First-principles data

LAK on r²SCAN geometries predicts that a Zn atom (bonded to 5 O; 2.46 Å from the defect) at interstitial H (charge -1; as a hydroxyl; nearest metals Zn at 2.2 Å, Ga at 2.5 Å, Zn at 2.5 Å, Zn at 2.7 Å and Ga at 3.0 Å) in amorphous Ga-Zn oxide (Ga:Zn = 1:1) (remark: such values missed their lab check; a learned potential made the glass; metals trap two of the electrons) has a C_Q(⁶⁷Zn) of 13.0 MHz.

HSE06 on r²SCAN geometries predicts that a Ga atom (bonded to 4 O; 3.74 Å from the defect) at an O vacancy holding one H (charge -1; as H on metal; the missing O was bonded to 3 Ga and 1 Zn; nearest metals Ga at 1.5 Å, Ga at 1.8 Å, Zn at 2.2 Å, Ga at 2.4 Å and Zn at 3.4 Å) in a-InGaZnO (In:Ga:Zn = 1:4:1) (remark: such values missed their lab check; a learned potential made the glass; it may ionize in a larger cell; metals trap two of the electrons, and in HSE06 such forms are almost never as stable as charge +1) has a ⁷¹Ga quadrupolar coupling constant C_Q of -13.8 MHz.

HSE06 on r²SCAN geometries gives a Ga atom (bonded to 5 O; 3.55 Å from the defect) at an O vacancy with one H 3.5 Å away (charge -1; as H on metal; the missing O was bonded to 2 Ga and 1 Zn; the metals nearest to the vacant site are Ga at 1.3 Å, Ga at 1.8 Å, Zn at 2.1 Å, Ga at 3.2 Å and Ga at 3.5 Å) in amorphous ternary oxide containing gallium and zinc in a mole ratio of 2 to 1 (remark: such values missed their lab check; a learned potential made the glass; metals trap two of the electrons) a ⁷¹Ga quadrupolar coupling constant C_Q of -24.7 MHz.

HSE06 predicts that Al-site Co in wurtzite aluminum nitride (net spin 3 μB at charge -1 and 2 μB at charge -2) has a (-/2-) level relative to the valence band maximum of 5.53 eV and a (-/2-) level's depth below the conduction band minimum of 0.06 eV.

r2SCAN gives an O atom (bonded to 4 In; 3.50 Å from the defect) at interstitial H (charge -1; as H on metal; nearest metals Zn at 1.7 Å, In at 1.9 Å, Zn at 2.8 Å, Zn at 3.0 Å and Zn at 3.4 Å) in amorphous ternary oxide containing indium and zinc in a mole ratio of 2 to 1 (remark: such values missed their lab check; a learned potential made the glass; usually not the lowest form at this charge; includes a lasting rearrangement of the glass) an oxygen-17 quadrupolar coupling C_Q of -2.60 MHz and a quadrupolar asymmetry of 0.34.

r²SCAN+rVV10 gives Zr-site co-substituted BaZrO₃ perovskite (1 Sc + 1 Nb, 8-f.u. cell) (lowest arrangement found, stress-free, space group C2/m) (remark: not checked against measurements; its symmetry isn't settled) a mean Sc–X distance (X = bonded atom) of 2.117 Å, a length of the shortest bond to any scandium atom of 2.088 Å, an effective number of neighbours coordinating scandium of 5.9, a maximum Sc displacement from the ideal position of 0.00 Å and a maximum O displacement from the ideal position of 0.11 Å.

RPBE//r²SCAN+rVV10 predicts that the etch step (*Ge)(*GeH)Ge(OH)2 + H2O(g) → (*GeH)Ge(OH)3 + *GeH (H2O breaking the Ge-Ge back bond; once the site has reacted with 1 H2O) on hydrogen-terminated germanium (110) with one Ge-H bond per top-layer atom (1.36 nm² cell) (remark: not checked against measurements) has an E_ads of the reactant (negative if bound) of -0.16 eV and a product energy minus the sum of the isolated reactant energies of -0.41 eV.

harmonic transition-state theory on r²SCAN+rVV10//rev-vdW-DF2 gives the reaction Cu(CH₃N(CH₃)CH₂C(CH₃)O)* → Cu* + CH₃N(CH₃)CH₂C(CH₃)O* on Al/Cu-terminated θ-CuAl₂(101) (remark: the same calculation in rev-vdW-DF2 missed its lab check on barriers; the saddle has no imaginary mode on a rigid slab; the barrier may be too low, as DFT didn't follow the whole path; an earlier saddle may be higher) a log₁₀ of the forward rate constant k_f (s⁻¹) at 200 °C of 7.4, a log₁₀ of the forward rate constant k_f (s⁻¹) at 300 °C of 8.3, a log₁₀ of the forward rate constant k_f (s⁻¹) at 400 °C of 8.9 and a common logarithm of the rate constant of the back reaction in s⁻¹ per site, at 300 °C and unit coverages of 5.1.

PBEsol gives tetragonal (P42/nmc) ZrO2 with Mg on 6.25% of the cation sites and compensating vacancies on 3.12% of the O sites (clamped to the polar phase's (111) plane at +2% biaxial strain, in its own lowest orientation, one quasi-random Zr30Mg2O62 cell) (remark: the same calculation in r2SCAN+rVV10 missed its lab check; the tetragonal cell is distorted, and is tetragonal only on average) an energy with respect to the monoclinic-phase film of -16.9 meV per formula unit.

r²SCAN+rVV10//rev-vdW-DF2 gives the elementary step RuOF₄* → RuOF₃* + F* on CO-covered Ru(0001) with 7.9 preadsorbed CO per nm² (1.02 nm² cell) (remark: the same calculation in rev-vdW-DF2 missed its lab check on clean surfaces' barriers) a forward barrier E_a,fwd, referenced to the adsorbed reactant of 0.44 eV, a transition-state energy relative to the gas-phase reactant of -4.24 eV and a transition-state destabilization relative to the clean surface, both energies referenced to the gas (positive = less stable) of 0.86 eV.

r2SCAN gives H interstitial in amorphous In-Si-Zn-O (In:Si:Zn = 3:1:2) (charge -1, as a hydroxyl whose O is bonded to Zn at 1.94 Å, In at 2.08 Å, with the next O 1.67 Å from H) (remark: a learned potential made the glass; this method's wavenumbers just missed their lab check) an O-H stretching frequency in the harmonic approximation of 3437 cm^-1, a r(O–H) of 0.976 Å and a Bader charge of H of 0.62 e.

r²SCAN+rVV10//rev-vdW-DF2 gives gaseous CuC5F6HN2 in the saturated vapor over solid Cu3(C5HF6N2)3 (C5HF6N2 has SMILES FC(F)(F)c1cc(C(F)(F)F)[n-]n1) (molecular crystal, space group P-1, 2 formula units per primitive cell) (remark: the same calculation in rev-vdW-DF2 missed its lab check on differences between like compounds; melting and decomposition are ignored; a very soft mode may overstate the entropy and pressure) a molar fraction at a saturation vapour pressure of 1 Torr of 6.1e-16.

PBEsol ΔSCF on r²SCAN+rVV10 geometries predicts that a C atom (in C6H18HfN3; bonded to 3 H and N; one of 6 alike) of the adsorbed product of the step Hf(NMe2)4 → Hf(NMe2)3* + NMe2* on pristine Pt(111) (coverage 0.94 per nm²) (remark: not checked against measurements; the program warned about the relaxation's electronic state; the product may have lower forms; the hole is probably overscreened in this small cell; a charge-transfer final state, so the main line may lie higher) has a core-level C 1s binding-energy shift (relative to C bonded to 3 H and N in gaseous Hf(NMe2)4, a mean over 8 such atoms, after adding the adsorbate-free surface's work function) of 0.56 eV.

PBEsol on HSE06 geometries gives a pair made of Hf-site Al and Hf-site Y in HZO (Pc) (polar orthorhombic phase, Hf and Zr in alternate (001) planes, charge -1, spin 1/2, about C1 symmetry, nucleus: Zr with 7 O at 2.02 to 2.33 Å, 2.33 Å from the atom with the most spin) (remark: this charge is never the stable one; the isotropic part is numerically unsure by about 3 MHz; the isotropic part lacks core polarization) an isotropic component of the ⁹¹Zr hyperfine tensor of 4.13 MHz.

HSE06 on r²SCAN+rVV10 geometries gives rock salt-type ZnO:Na,In (4.17% Na, 4.17% In, relative to all cations) (stress-free, one quasi-random Zn44Na2In2O48 cell) (remark: this method missed its lab check) a calculated band gap (counting any defect levels) of 2.66 eV.

HSE06 on r²SCAN geometries gives a Ga atom (bonded to 5 O; 3.49 Å from the defect) at an O vacancy holding two H (charge 0; as two H on metals; the missing O was bonded to 3 Ga; nearest metals Ga at 1.7 Å, Ga at 1.9 Å, Ga at 2.3 Å, Ga at 3.3 Å and Ga at 3.4 Å) in amorphous ternary oxide containing gallium and zinc in a mole ratio of 5 to 1 (remark: such values missed their lab check; a learned potential made the glass) a ⁷¹Ga quadrupolar coupling constant C_Q of 10.3 MHz.

binary-encounter-Bethe (BEB) theory on Hartree-Fock orbitals with an ωB97M-V threshold gives gaseous SiH3(NsBu2) (name: (di-sec-butylamino)silane (DSBAS)) (remark: this method missed its lab check) a maximum total electron ionization cross section σ_max of 27.0 Å².

PBEsol gives substitutional Ag on the Ru site at the Σ3 (111)[1-10] symmetric tilt grain boundary of CsCl-type RuAl (one solute atom per 0.62 nm²) (remark: not checked against measurements) an energy change on moving the solute from a substitutional site in bulk RuAl to the most stable segregation site of 0.24 eV.

G0W0@ωB97X-D3(BJ)//ωB97X-D3(BJ) gives gaseous Mo(C4H6)(CO)3 (name: (butadiene)tricarbonylmolybdenum) (remark: not checked against measurements) a BE of occupied level 1 (levels counted from the highest, degeneracies grouped) of 7.6 eV, a BE of occupied level 2 (levels counted from the highest, degeneracies grouped) of 8.2 eV, a BE of occupied level 3 (levels counted from the highest, degeneracies grouped) of 10.3 eV, a BE of occupied level 4 (levels counted from the highest, degeneracies grouped) of 12.0 eV, a BE of occupied level 5 (levels counted from the highest, degeneracies grouped) of 13.4 eV and a BE of occupied level 6 (levels counted from the highest, degeneracies grouped) of 14.0 eV.

DD-r²SCAN predicts that Al on C's site next to Mg on C's site in C (Fd-3m) (in its lowest form at each charge) has a (0/-) level relative to the valence band maximum of 1.61 eV, a dε(0/-1)/dP, referenced to the VBM of 1 meV/GPa and a pressure coefficient of E_C − ε(0/-1) of 4 meV/GPa.

PBEsol on HSE06 geometries predicts that a Mn interstitial in zinc-blende SiGe (an ordered alloy, charge +2, spin 5/2, about Td symmetry, nucleus: Ge with 4 Si at 2.40 Å, 4.91 Å from the atom with the most spin, mean of 4 alike) (remark: the isotropic part lacks core polarization) has an a_iso(⁷³Ge) of -0.21 MHz and a ⁷³Ge axial hyperfine parameter b (defined by A∥ = a + 2b) of -0.33 MHz.

DD-r²SCAN gives a pair made of Hf-site In and O-site N in monoclinic hafnium dioxide (P2₁/c) (in its lowest form at each charge) (remark: not checked against measurements) a relaxation volume (charge state +3, electron reservoir at the VBM) of 9.2 Å3 and an Ω_rel for q = +3 with E_F at the conduction-band minimum of 13.0 Å3.

r²SCAN + harmonic transition-state theory gives a Ge dangling bond, two Ge and one Si backbonds, near the SiO₂/Si₀.₂₅Ge₀.₇₅(001) interface with relaxed Si₀.₂₅Ge₀.₇₅ (0.5 Å into the Si0.25Ge0.75 from interface 2, total charge 0, reaction: Ge• + H2O → Ge-OH + H) (remark: one path at one site in one model; the released atom ends up bonded, not free; an end point may not be fully relaxed; more than one step, with one saddle converged; only H's modes are counted; no tunnelling; not checked against measurements) a deuterium kinetic isotope effect (k_H/k_D) on the forward rate constant at 125 °C of 6.8 and a deuterium kinetic isotope effect (k_H/k_D) on the forward rate constant at 400 °C of 3.1.

HSE06 predicts that N_O with added H near the a-Al₂O₃/a-InGaZn₄O₇ interface (0.3 Å into the amorphous Al2O3 from interface 1) (remark: one site in one model; not checked against measurements) has an E_b(H) referenced to H interstitial 6.9 Å inside a-InGaZn₄O₇, bound > 0, E_F = E_C of a-InGaZn₄O₇ of 0.36 eV.

r²SCAN+rVV10 gives the etch step *Ga + *NH2 + HF(g) + HF(g) → *Ga-F + HF(g) + NH3(g) (HF turning NH2 into NH3, with a second HF as the proton's relay) on slab of GaN(10-10) with one NH₂ adsorbed at each top-layer Ga site and one H at each top-layer N site (0.99 nm² cell) (remark: the saddle covers only a later part of the step; the saddle covers only part of the step; so low a frequency is only rough) a lower bound on the magnitude of the TS imaginary frequency of 59 cm^-1.

CCSD(T)//ωB97X-D3(BJ) predicts that the gas-phase ligand exchange InHF2 + SiH4 → InH2F + SiH3F (remark: not checked against measurements; its basis overbinds saddles with such heavy atoms, so the barrier is probably too low) has an enthalpy of the singlet transition state relative to the separated reactants at 298 K of 1.6 kJ mol⁻¹.

r2SCAN gives an O atom (bonded to 1 In and 2 Ga; 3.00 Å from the defect) at interstitial H (charge +1; as a hydroxyl; nearest metals In at 2.6 Å, In at 2.8 Å, In at 2.8 Å, Ga at 3.3 Å and In at 3.6 Å) in amorphous ternary oxide containing indium and gallium in a mole ratio of 2 to 1 (remark: not checked against measurements; a learned potential made the glass; without the cell's charged background, about 0.2 eV higher per unit of positive charge; with the core hole its sign may differ) an initial-state O 1s core-level shift (CLS) from the mean O binding energy in the defect-free film of 0.22 eV and a ΔE_B(O 1s, initial state) with respect to the same site in the defect-free cell of -0.43 eV.

HSE06 predicts that a pair made of O-site Cl and O-site N in corundum (aluminium oxide) (charge +1, spin 1/2, about C1 symmetry, nucleus: N with 4 Al at 1.91 to 2.02 Å, part of the defect and with the most spin) has an a_iso(¹⁴N) of 22.4 MHz, a ¹⁴N dipolar HFCC A_dip (A∥ = A_iso + 2A_dip) of 38.7 MHz, a C_Q(¹⁴N) of 5.75 MHz, a η_EFG of 0.06, an atomic spin population (Voronoi partitioning) of 0.814 electrons and a N_s↑ − N_s↓ in the atom's PAW sphere of 0.019 electrons.

ωB97X-D3(BJ) predicts that the reaction of TiF₄ with PH₃ to form Ti(PH₂)F₃ and HF in the gas phase has an activation entropy at 298 K and 1 bar relative to the separated reactants on the singlet surface of -136.1 J/(mol K) and a zero-point vibrational energy contribution to the enthalpy of activation from separated reactants along the singlet path of -1.9 kJ mol⁻¹.

RPBE + defect scattering theory gives interstitial O next to a vacancy of Al in Pd2Al3 (P-3m1) (vacancy on the 2d Al site) (remark: not checked against measurements; only metastable, as the same atoms are lower as a pair) an isotropic average of the dilute-limit defect resistivity per at.% of 26.1 μΩ cm per at.%.

LAK on r²SCAN geometries predicts that a Zn atom (bonded to 4 O at 1.90 to 2.15 Å) in a-InGaZnO (In:Ga:Zn = 1:1:4) (defect-free, quenched sample 6) (remark: such values missed their lab check; a learned potential made the glass) has a C_Q(⁶⁷Zn) of -30.5 MHz.

r²SCAN+rVV10 gives the band of the bend of OH bonded to two Ir (mixed with the bend of CH bonded to two C and Ru; the lower in wavenumber of 2 such; one mode per cell) at the reacting site after the step RuCp2 → C10H9Ru* + H* (RuCp2 dissociates at a C-H bond of a ring) on Ir(111), with a quarter layer of O in fcc hollows (2×2) (1.0 nm² cell) (remark: such values missed their lab check in r2SCAN+rVV10; the product may have lower forms) a harmonic frequency ω of 790 cm^-1 and a harmonic band position after H → D exchange of 591 cm^-1.